Computed values

the reaction of RuF₅(g) with 5/6 (CH₃)₃CNH₂(g) to form Ru(s), 5/6 CH₃CCH(g), 5/6 HCN(g) and 5 HF(g) was studied in ωB97M-V with measured sublimation enthalpies (remark: this method missed its lab check), where its enthalpy of reaction at 298 K equals -1.82 eV. the reaction Rh(acac)(CO)2(g) + 1/2 H2(g) → Rh(s) + CH3CCH(g) + CH2CO(g) + 2 CO(g) + H2O(g) (acac: acetylacetonate) was studied in ωB97M-V with measured sublimation enthalpies (remark: this method missed its lab check), where its enthalpy of reaction at 298 K equals 2.94 eV. Within CCSD(T) with measured sublimation enthalpies, the reaction Mo(CH2CHCHCH2)3(g) + 3/2 NH3(g) → Mo(s) + 21/4 C2H4(g) + 3/2 HCN(g) is found to have an enthalpy of reaction at 298 K of 1.86 eV. the reaction Ir(Me-amd)(CO)2(g) → Ir(s) + CH3NC(CH3)NCH2(g) + 2 CO(g) + 1/2 H2(g) (Me-amd: N,N'-dimethylacetamidinate) was studied in ωB97M-V with measured sublimation enthalpies (remark: this method missed its lab check), where its enthalpy of reaction at 298 K equals 1.70 eV.